1. NiAuSn₈Sb₁₀ (nickel gold tin antimonide) (Cmmm): HSE03 (remark: doubtful: it includes the strain energy of another functional's geometry) enthalpy of mixing ΔH_mix from the I4/mmm end members AuSn₄Sb₅ and NiSn₄Sb₅ 2.509 meV/atom